First-principles data

r²SCAN+rVV10 run on α-cristobalite SiO2(101) with 4.9 single silanols per nm², band of the bend of OH bonded to Si (mixed with the Si-O stretch of OH bonded to Si; motion of the slab's own bonds; the higher in wavenumber of 2 such; one mode per cell) at the reacting site before the step O-HfCl3* + O → O-HfOCl2* + Cl (earlier: HfCl4 binds at O-H and loses Cl as HCl), 1.6 nm² cell (remark: not checked against measurements) finished: out-of-plane IR intensity per cell = 3.9 km/mol